Simulation summary

BMgNi3 (Pm-3m, no. 221) by r2SCAN meta-GGA → shear elastic modulus 72.2 GPa, Young's modulus E 189 GPa, Ranganathan–Ostoja-Starzewski anisotropy index 1.5
Pd4Sn3Sr2Y (P-4m2, no. 115) by r2SCAN meta-GGA → shear elastic modulus 16.3 GPa, Young's modulus E 45.7 GPa, Ranganathan–Ostoja-Starzewski anisotropy index 2.1
AgIn12Mg3 (P4/mmm, no. 123) by r2SCAN meta-GGA → shear elastic modulus 5.5 GPa, Young's modulus E 16.0 GPa, Ranganathan–Ostoja-Starzewski anisotropy index 1.1
NiPY2 (Amm2, no. 38) by r2SCAN meta-GGA → shear elastic modulus 55.1 GPa, Young's modulus E 138 GPa, Poisson's coefficient ν 0.25, B 93.7 GPa, Ranganathan–Ostoja-Starzewski anisotropy index 0.21
CaLa2Pt4Ge3 (P-4m2) by r2SCAN meta-GGA → shear elastic modulus 15.0 GPa, Young's modulus E 43.0 GPa, Ranganathan–Ostoja-Starzewski anisotropy index 1.7
Ge4InLa2Pt3 (P-4m2, no. 115) by r2SCAN meta-GGA → shear elastic modulus 31.2 GPa, Young's modulus E 86.1 GPa, Ranganathan–Ostoja-Starzewski anisotropy index 0.43
Bi2CuLa (P4/nmm, no. 129) by r2SCAN+rVV10 → shear elastic modulus 23.4 GPa, Young's modulus E 62.6 GPa, Ranganathan–Ostoja-Starzewski anisotropy index 1.4
AgAu2Ba8Ir (P2/m, no. 10) by r2SCAN meta-GGA → shear elastic modulus 7.7 GPa, Young's modulus E 20.2 GPa, Ranganathan–Ostoja-Starzewski anisotropy index 0.84
HoVO3 (P21/c) by r2SCAN+U → shear elastic modulus 96.2 GPa, Young's modulus E 250 GPa, Poisson's coefficient ν 0.30, D_calc 7.90 g/cm³, B 203 GPa, Ranganathan–Ostoja-Starzewski anisotropy index 0.15
LaPdZnGe2 (I-4m2) by r2SCAN meta-GGA → shear elastic modulus 41.4 GPa, Young's modulus E 109 GPa, Ranganathan–Ostoja-Starzewski anisotropy index 0.21
AuCu2Sb8Y4 (I-42m, no. 121) by r2SCAN meta-GGA → shear elastic modulus 23.4 GPa, Young's modulus E 63.4 GPa, Ranganathan–Ostoja-Starzewski anisotropy index 0.26
BNi6Sc2 (Fm-3m, no. 225) by r2SCAN meta-GGA → shear elastic modulus 30.9 GPa, Young's modulus E 87.5 GPa, Ranganathan–Ostoja-Starzewski anisotropy index 1.1
BaLaMg2 (P4/mmm) by r2SCAN meta-GGA → shear elastic modulus 14.7 GPa, Ranganathan–Ostoja-Starzewski anisotropy index 2.1
CrIn2Te4 (P-3m1, no. 164) by r2SCAN+rVV10 → shear elastic modulus 10.3 GPa, Young's modulus E 27.6 GPa, Ranganathan–Ostoja-Starzewski anisotropy index 2.4
Ba2Rh3PdSn4 (P-4m2) by r2SCAN meta-GGA → shear elastic modulus 12.5 GPa, Young's modulus E 35.7 GPa, Ranganathan–Ostoja-Starzewski anisotropy index 2.2
Mo2NbV5 (I4/mmm, no. 139) by r2SCAN meta-GGA → shear elastic modulus 57.9 GPa, Young's modulus E 157 GPa, Ranganathan–Ostoja-Starzewski anisotropy index 0.77
Ba3NiO4 (R-3) by r2SCAN+U → shear elastic modulus 34.4 GPa, Young's modulus E 89.9 GPa, Poisson's coefficient ν 0.31, D_calc 5.99 g/cm³, B 75.9 GPa, Ranganathan–Ostoja-Starzewski anisotropy index 0.33